DFT results

According to r²SCAN, InGaPAs (Pmm2) has an incompressibility of 71 GPa.
According to PET-OMat-S (machine-learned potential), Fe (Fm-3m) has an incompressibility of 109 GPa. In experiments on Fe (Im-3m), the bulk modulus is 160 GPa (approximate).
According to MACE-MPA-0 (machine-learned potential), Zr4Hf8LuY3 (P-6m2) has an incompressibility of 80 GPa.
According to PET-OMAD-S (machine-learned potential), InAgCs2Cl6 double perovskite has an incompressibility of 32 GPa.
According to PET-OMat-S (machine-learned potential), AgLiSe (P2_1) has an incompressibility of 35 GPa.
According to SevenNet-0 (machine-learned potential), NiTiY2O6 (P2_1/c) has an incompressibility of 153 GPa.
At the GGA-PBEsol level, GaIn2PAs2 (Cm) shows an incompressibility of 63 GPa.
According to PET-MAD-S 1.6 (machine-learned potential), wurtzite Si0.5Ge0.5 has an incompressibility of 80 GPa.
According to GGA-PBE, Sr3Ca4La (Im-3m) has an incompressibility of 19 GPa.
At the SevenNet-0 (machine-learned potential) level, Zn3Mg4O7 (R3m) shows an incompressibility of 154 GPa.
According to PET-MAD-S 1.6 (machine-learned potential), Sn5SiGe6 (P31m) has an incompressibility of 54 GPa.
According to SevenNet-l3i5 (machine-learned potential), zinc-blende GaSb has an incompressibility of 25 GPa. In the lab, it shows a bulk modulus of 57 GPa (zincblende).
At the GGA-PBEsol level, Al3Ga2P4As (Cm) shows an incompressibility of 83 GPa.
According to PET-OMat-S (machine-learned potential), Zr5C2N3 (R-3m) has an incompressibility of 229 GPa.
At the MACE-MPA-0+D3(BJ) (machine-learned potential) level, BiY2Sb3O8Br2 (I4mm) shows an incompressibility of 90 GPa.
According to GGA-PBEsol, Cd3Th (P6_3/mmc) has an incompressibility of 78 GPa.